First-principles data

Calculations on the (10-11) surface of MgAl4 [R-3m] (7.6 Å film) with PET-MAD-S 1.6 (machine-learned potential) yield a surface energy γ of 0.92 J/m2.
Calculations on the (11-20) facet of Ca2NCl (calcium nitride chloride) [P-3m1, trigonal] (3.6 Å thick) with DFT (PBEsol) yield a surface energy γ of 0.79 J/m2.
Calculations on a BiSi2NbO8(100) slab [I-4m2, tetragonal] (6.9 Å thick) with DFT (PBE) yield a surface energy γ of 0.41 J/m2.
With DFT-LDA, we obtain for a HfTa3(010) slab [Cmmm, orthorhombic] (11.8 Å thick) (remark: doubtful: it includes the strain energy of another functional's geometry) a surface energy γ of 2.32 J/m2.
Calculations on a Ni2MnIn(110) slab [Fm-3m, cubic] (8.4 Å thick) with MACE-MPA-0 (machine-learned potential) yield a surface energy γ of 1.26 J/m2.
Calculations on an ordered Ta0.5Nb0.5C(11-20) slab [P-6m2, hexagonal] (3.7 Å thick) with DFT (PBE) (remark: doubtful: it includes the strain energy of another functional's geometry) yield a surface energy γ of 2.12 J/m2.
Calculations on a Si2CGe(11-20) slab [R3m, rhombohedral] (8.3 Å thick) with revPBE+D3(BJ) (remark: doubtful: it includes the strain energy of another functional's geometry) yield a surface energy γ of 0.90 J/m2.
With MACE-MPA-0 (machine-learned potential), we obtain for an Al2NP(11-20) slab [P3m1, trigonal] (5.2 Å thick) a surface energy γ of 0.82 J/m2.
Calculations on a half-Heusler TaFeSb(110) slab (10.4 Å thick) with DFT (PBEsol) yield a surface energy γ of 2.33 J/m2.
Calculations on a Cu2Al3(010) slab [C2/m, monoclinic] (13.1 Å thick) with EAM (force field) yield a surface energy γ of 1.39 J/m2.
With DFT (PBEsol), we obtain for the (110) surface of MgHg2 [I4/mmm] (11.1 Å film) (remark: doubtful: it includes the strain energy of another functional's geometry) a surface energy γ of 0.46 J/m2.
Calculations on a Li2CaSi(110) slab [P4/mmm, tetragonal] (5.0 Å thick) with SevenNet-l3i5 (machine-learned potential) yield a surface energy γ of 0.34 J/m2.
Calculations on a SrCuSb(11-20) slab [P63/mmc, hexagonal] (6.7 Å thick) with DFT (PBEsol) yield a surface energy γ of 0.93 J/m2.
Calculations on an ordered Mg0.5Zn0.5Se(11-20) slab [R3m, rhombohedral] (6.1 Å thick) with RPBE (remark: doubtful: it includes the strain energy of another functional's geometry) yield a surface energy γ of 0.30 J/m2.
Calculations on a T′-phase lanthanum cuprate(100) slab (9.9 Å thick) with DFT (PBEsol) yield a surface energy γ of 1.07 J/m2.
Calculations on the (010) surface of monoclinic ZrO2 [P21/c] (5.2 Å film) with MACE-MPA-0 (machine-learned potential) yield a surface energy γ of 2.11 J/m2. In the lab, ZrO2 (monoclinic, P21/c) shows a mean surface energy of 1.9 J/m² (surface enthalpy, derived from calorimetric data).
With DFT (PBE), we obtain for an ordered Hf0.2Ti0.8N(001) slab [Immm, orthorhombic] (22.9 Å thick) a surface energy γ of 2.59 J/m2.
Calculations on an ordered AlP0.5As0.5(11-20) slab [R3m, rhombohedral] (5.9 Å thick) with DFT (PBEsol) yield a surface energy γ of 0.94 J/m2.
With SevenNet-0+D3(BJ) (machine-learned potential), we obtain for a CsLiTeO4(100) slab [I-4, tetragonal] (15.1 Å thick) a surface energy γ of 0.38 J/m2.
Calculations on a Pb3Sn2S5(010) slab [C2/m, monoclinic] (11.7 Å thick) with DFT-LDA yield a surface energy γ of 0.27 J/m2.
With MACE-MPA-0 (machine-learned potential), we obtain for a NbSiC2(10-10) slab [P63mc, hexagonal] (5.5 Å thick) a surface energy γ of 1.48 J/m2.
Calculations on a HgGeSe2(100) slab [Pmn21, orthorhombic] (9.8 Å thick) with LAK (remark: doubtful: it includes the strain energy of another functional's geometry) yield a surface energy γ of 0.26 J/m2.
Calculations on a ScNbB2(100) slab [Pmn21, orthorhombic] (9.5 Å thick) with MACE-MPA-0 (machine-learned potential) yield a surface energy γ of 2.32 J/m2.
Calculations on a NiCu2(001) slab [Immm, orthorhombic] (11.2 Å thick) with WC yield a surface energy γ of 2.40 J/m2.
With DFT (PBE), we obtain for a Hf4CP4(100) slab [I4/mmm, tetragonal] (4.5 Å thick) (remark: doubtful: it includes the strain energy of another functional's geometry) a surface energy γ of 0.77 J/m2.
With PBE+D3, we obtain for the (110) surface of zinc-blende CdTe [F-43m] (13.8 Å film) (remark: doubtful: it includes the strain energy of another functional's geometry) a surface energy γ of 0.36 J/m2.
Calculations on a fluorite-type nickel disilicide(111) slab (18.7 Å thick) with PET-MAD-S 1.6 (machine-learned potential) yield a surface energy γ of 1.26 J/m2.
Calculations on a NaZnP(100) slab [P4/nmm, tetragonal] (8.0 Å thick) with PBE+D3 yield a surface energy γ of 0.92 J/m2.
Calculations on the (100) facet of SnSb (tin antimonide) [I-4m2, tetragonal] (5.9 Å thick) with MACE-MPA-0 (machine-learned potential) yield a surface energy γ of 0.24 J/m2.
Calculations on a ReFe3(0001) slab [P63/mmc, hexagonal] (6.1 Å thick) with DFT (PBE) (remark: doubtful) yield a surface energy γ of 2.82 J/m2.
With r2SCAN meta-GGA, we obtain for an ordered Sn0.4Ge0.6Se0.2Te0.8(010) slab [Cm, monoclinic] (6.3 Å thick) (remark: doubtful: it includes the strain energy of another functional's geometry) a surface energy γ of 0.32 J/m2.
With DFT (PBEsol), we obtain for the (11-20) surface of RuIr [P-6m2] (8.2 Å film) (remark: doubtful: it includes the strain energy of another functional's geometry) a surface energy γ of 3.79 J/m2.